DFT results

formula	symmetry	system	functional	result
orthorhombic NiGe	Pnma	under biaxial strain of -0.8% in the (100) plane	PBE	mean density of states in a window of roughly ±0.2 eV centred on E_F 0.291 states/eV per atom
ordered Hf₀.₂₅Ti₀.₇₅Si	Pmmm	under biaxial strain of +1.5% in the (001) plane	vdW-DF2	mean density of states in a window of roughly ±0.2 eV centred on E_F 0.569 states/eV per atom
RuNiAl₄	I4/mmm	under biaxial strain of -1.5% in the (001) plane	PBEsol	mean density of states in a window of roughly ±0.2 eV centred on E_F 0.457 states/eV per atom; E(ε) − E(0) 6.134 meV per atom; average in-plane stress (tensile positive) -4.214 GPa
ordered NiSi₀.₂₅Ge₀.₇₅	Pm	under biaxial strain of +2% in the (001) plane	LDA	mean density of states in a window of roughly ±0.2 eV centred on E_F 0.303 states/eV per atom